DFT results

RPBE on r2SCAN geometries gives one impact of a neutral 50 eV Ar atom on hydroxylated monoclinic HfO2 (-111) with terminal and bridging OH densities of 2.3 and 2.3 nm⁻², after substitution of Cl for OH at 3.1 nm⁻² (incident along the normal, aimed at a point 0.1 Å from the highest Hf atom, on a line that passes 1.87 Å from O at the top and 0.10 Å from Hf 1.0 Å below the top, slab at 0 K) (remark: not checked against measurements; the pseudopotentials make the closest collision's repulsion too high; one trajectory, not a mean; too near zero to tell its sign) a lasting energy change (of the relaxed slab and whatever left it, at rest, over the untouched slab and the free projectile) of 0.12 eV.
RPBE on r2SCAN geometries predicts that one impact of a neutral 35 eV Ar atom on clean Si(100)-p(2×2) asymmetric-dimer surface after addition of 10.2 Cl/nm² (incident along the normal, aimed at a point 0.1 Å from the middle of the widest gap between the top atoms, on a line that passes 0.29 Å from Cl 1.1 Å below the top and 0.60 Å from Si 3.0 Å below the top, slab at 0 K) (remark: not checked against measurements; one trajectory, not a mean) has a lasting energy change (of the relaxed slab and whatever left it, at rest, over the untouched slab and the free projectile) of 5.65 eV.
r2SCAN+rVV10 on r2SCAN geometries gives one impact of a neutral 50 eV Ar atom on α-quartz SiO2(0001) with 9.7 geminal silanols per nm² and an OH-for-Cl exchange density of 6.3 nm⁻² (incident along the normal, on a line that passes 1.52 Å from Cl 0.7 Å above the top and 1.33 Å from O 2.2 Å below the top, slab at 0 K) (remark: not checked against measurements; one trajectory, not a mean) a lasting energy change (of the relaxed slab holding the Ar and whatever left it, at rest, over the untouched slab and the free projectile) of 3.53 eV.
r²SCAN predicts that one impact of a neutral 25 eV Br atom on clean β-Si3N4 (0001) surface after reconstruction (incident along the normal, aimed at a point 0.1 Å from the highest Si atom, on a line that passes 0.10 Å from Si 0.6 Å below the top and 1.66 Å from N at the top, slab at 0 K) (remark: not checked against measurements; one trajectory, not a mean; too near zero to tell its sign) has a lasting energy change (of the relaxed slab holding the Br and whatever left it, at rest, over the untouched slab and the free projectile) of -0.53 eV.
RPBE on r2SCAN geometries gives one impact of a neutral 25 eV Ar atom on monolayer of MoS2 (incident along the normal, aimed at a point 0.1 Å from the highest atom, which is S, on a line that passes 0.10 Å from S at the top and 1.73 Å from Mo 1.6 Å below the top, slab at 0 K) (remark: not checked against measurements; one trajectory, not a mean) a lasting energy change (of the relaxed slab and whatever left it, at rest, over the untouched slab and the free projectile) of 5.09 eV.
r2SCAN+rVV10 on r2SCAN geometries gives one impact of a neutral 75 eV Ar atom on bare Ru(0001) (incident along the normal, aimed at a point 0.1 Å from the highest Ru atom, on a line that passes 0.10 Å from Ru at the top and 1.48 Å from Ru 2.0 Å below the top, slab at 0 K) (remark: not checked against measurements; not converged with the k-mesh; one trajectory, not a mean) a lasting energy change (of the relaxed slab and whatever left it, at rest, over the untouched slab and the free projectile) of 6.21 eV.
r²SCAN gives one impact of a neutral 25 eV Ar atom on initially bare TiN(100), after adding 8.4 O per nm² (incident along the normal, on a line that passes 1.91 Å from O 0.2 Å above the top and 0.89 Å from N 2.0 Å below the top, slab at 0 K) (remark: not checked against measurements; one trajectory, not a mean) a lasting energy change (of the relaxed slab and whatever left it, at rest, over the untouched slab and the free projectile) of 3.19 eV.
RPBE on r2SCAN geometries gives one impact of a neutral 50 eV Ar atom on clean Ge(100) (p(2×2), buckled dimers) (incident along the normal, on a line that passes 0.78 Å from Ge 3.0 Å below the top and 1.28 Å from Ge 4.4 Å below the top, slab at 0 K) (remark: not checked against measurements; not converged with the k-mesh; one trajectory, not a mean) a lasting energy change (of the relaxed slab and whatever left it, at rest, over the untouched slab and the free projectile) of 8.89 eV.